Calculated properties

r²SCAN gives the Co-Ni-Ga compound Co4NiGa5 (space group P4/mmm, tetragonal) an electrons per atom (filled shells, Co 3d) of 8.0, a band centre from the Fermi level (filled shells, Co 3d) of -1.91 eV, an electrons per atom (filled shells, Ni 3d) of 8.9, a band centre from the Fermi level (filled shells, Ni 3d) of -2.33 eV, an electrons per atom (filled shells, Ga 4s) of 1.0 and a band centre from the Fermi level (filled shells, Ga 4s) of -7.89 eV. HSE predicts that the calcium aluminum fluoride CaAlF5 (space group Immm, orthorhombic) has a theoretical least direct gap of 9.52 eV and a theoretical band gap with spin-orbit coupling of 9.46 eV.